ωB97M-V//ωB97X-D3(BJ) predicts that the loss of PH3 from Mo(CO)5(PH3) to give Mo(CO)5 in the gas phase (remark: not checked against measurements) has a bond dissociation energy at 0 K of 1.37 eV.
r²SCAN-D4//ωB97X-D3(BJ) gives the gas-phase dissociation ZnEt(tBu) → ZnEt + tBu (remark: not checked against measurements) a bond dissociation energy at 0 K of 2.21 eV.
r²SCAN-D4//ωB97X-D3(BJ) predicts that the loss of SiH3 from Ge(SiH3)3 to give Ge(SiH3)2 in the gas phase (remark: not checked against measurements) has a bond dissociation energy at 0 K of 2.43 eV.
r²SCAN-D4//ωB97X-D3(BJ) gives the gas-phase dissociation NbO(NH2)3 → Nb(NH2)3 + O (remark: not checked against measurements; a structure keeps a stray imaginary mode) a bond dissociation energy at 0 K of 8.04 eV.
B2GP-PLYP-D3(BJ)//ωB97X-D3(BJ) predicts that the loss of NH3 from BCl(NH3) to give BCl in the gas phase (remark: not checked against measurements) has a bond dissociation energy at 0 K of 0.22 eV.
B2GP-PLYP-D3(BJ)//ωB97X-D3(BJ) gives the gas-phase dissociation MnCp(NH2) → MnCp + NH2 (remark: not checked against measurements) a bond dissociation energy at 0 K of 3.24 eV.
r²SCAN-D4//ωB97X-D3(BJ) predicts that the gas-phase dissociation SiCpCl2 → SiCl2 + Cp (remark: not checked against measurements) has a bond dissociation energy at 0 K of 1.40 eV.
PBE0-D3(BJ)//ωB97X-D3(BJ) predicts that the vapor-phase elimination of atomic H from WHF to give WF (remark: not checked against measurements) has a bond dissociation energy at 0 K of 2.99 eV.
B2GP-PLYP-D3(BJ)//ωB97X-D3(BJ) gives the gas-phase dissociation GeCl2(OH)2 → GeCl(OH)2 + Cl (remark: not checked against measurements) a bond dissociation energy at 0 K of 3.96 eV.
ωB97M-V//ωB97X-D3(BJ) predicts that the gas-phase dissociation AlHEt → AlH + C2H5 (remark: not checked against measurements) has a bond dissociation energy at 0 K of 1.59 eV.
B2GP-PLYP-D3(BJ)//ωB97X-D3(BJ) gives the gas-phase dissociation Si(iBu)F3 → Si(iBu)F2 + F (remark: not checked against measurements) a bond dissociation energy at 0 K of 6.99 eV.
PBE0-D3(BJ)//ωB97X-D3(BJ) gives the gas-phase dissociation MoO2Cl(OH) → MoOCl(OH) + O (remark: not checked against measurements) a bond dissociation energy at 0 K of 6.08 eV.
CCSD(T)//ωB97X-D3(BJ) gives the gas-phase dissociation AlEtCl → AlEt + Cl (remark: not checked against measurements) a bond dissociation energy at 0 K of 3.61 eV.
ωB97M-V//ωB97X-D3(BJ) gives the gas-phase dissociation SeCl(OEt) → SeCl + OEt (remark: not checked against measurements; a structure keeps a stray imaginary mode) a bond dissociation energy at 0 K of 2.25 eV.
PBE0-D3(BJ)//ωB97X-D3(BJ) predicts that the loss of CF3 from Te(CF3)2 to give Te(CF3) in the gas phase (remark: not checked against measurements) has a bond dissociation energy at 0 K of 2.07 eV.
PBE0-D3(BJ)//ωB97X-D3(BJ) predicts that the gas-phase dissociation ZnMe(StBu) → Zn(StBu) + CH3 (remark: not checked against measurements) has a bond dissociation energy at 0 K of 3.00 eV.
CCSD(T)//ωB97X-D3(BJ) predicts that the loss of SiH3 from PH2(SiH3) to give PH2 in the gas phase (remark: not checked against measurements) has a bond dissociation energy at 0 K of 2.98 eV.
r²SCAN-D4//ωB97X-D3(BJ) predicts that the gas-phase dissociation C2H5Cl → CH2ClCH2 + H (parent molecule: chloroethane) (remark: not checked against measurements) has a bond dissociation energy at 0 K of 4.06 eV.
PBE0-D3(BJ)//ωB97X-D3(BJ) predicts that the symmetric cleavage of gas-phase H2S2 to give SH + SH (parent molecule: disulfane) (remark: not checked against measurements) has a bond dissociation energy at 0 K of 2.71 eV.
CCSD(T)//ωB97X-D3(BJ) gives the gas-phase dissociation Pt(OAc) → Pt + OAc (remark: not checked against measurements; a ground state's spin is unsure) a bond dissociation energy at 0 K of 3.06 eV.
ωB97M-V//ωB97X-D3(BJ) predicts that the gas-phase dissociation GaH(NEtMe) → GaH + NEtMe (remark: not checked against measurements) has a bond dissociation energy at 0 K of 1.51 eV.
B2GP-PLYP-D3(BJ)//ωB97X-D3(BJ) gives the loss of CO from Pt(CO)2(NH3) to give Pt(CO)(NH3) in the gas phase (remark: not checked against measurements) a bond dissociation energy at 0 K of 0.66 eV.
B2GP-PLYP-D3(BJ)//ωB97X-D3(BJ) predicts that the vapor-phase elimination of atomic F from RuF(NH2) to give Ru(NH2) (remark: not checked against measurements) has a bond dissociation energy at 0 K of 4.99 eV.
PBE0-D3(BJ)//ωB97X-D3(BJ) predicts that the gas-phase dissociation Se(CF3)Cl → Se(CF3) + Cl (remark: not checked against measurements) has a bond dissociation energy at 0 K of 2.63 eV.
CCSD(T)//ωB97X-D3(BJ) gives the gas-phase dissociation ZnH(OMe) → Zn(OMe) + H (remark: not checked against measurements) a bond dissociation energy at 0 K of 3.47 eV.
PBE0-D3(BJ)//ωB97X-D3(BJ) predicts that the gas-phase dissociation WO2F → WOF + O (remark: not checked against measurements) has a bond dissociation energy at 0 K of 6.96 eV.
PBE0-D3(BJ)//ωB97X-D3(BJ) gives the vapor-phase elimination of atomic H from CF3SO3H to give CF3SO3 (parent molecule: trifluoromethanesulfonic acid) (remark: not checked against measurements) a bond dissociation energy at 0 K of 4.45 eV.
PBE0-D3(BJ)//ωB97X-D3(BJ) gives the gas-phase dissociation Se(tBu)Cl → Se(tBu) + Cl (remark: not checked against measurements) a bond dissociation energy at 0 K of 2.79 eV.
PBE0-D3(BJ)//ωB97X-D3(BJ) predicts that the gas-phase dissociation SiMe(CF3) → SiMe + CF3 (remark: not checked against measurements) has a bond dissociation energy at 0 K of 2.94 eV.
PBE0-D3(BJ)//ωB97X-D3(BJ) predicts that the gas-phase dissociation Mo(C2Me2)(CO)4 → Mo(C2Me2)(CO)3 + CO (C2Me2: 2-butyne) (remark: not checked against measurements) has a bond dissociation energy at 0 K of 1.77 eV.
PBE0-D3(BJ)//ωB97X-D3(BJ) predicts that the gas-phase dissociation tBuNHNH2 → NHtBu + NH2 (parent molecule: tert-butylhydrazine) (remark: not checked against measurements) has a bond dissociation energy at 0 K of 2.63 eV.
r²SCAN-D4//ωB97X-D3(BJ) predicts that the gas-phase dissociation In(SiMe3)Cl2 → InCl2 + SiMe3 (remark: not checked against measurements) has a bond dissociation energy at 0 K of 2.64 eV.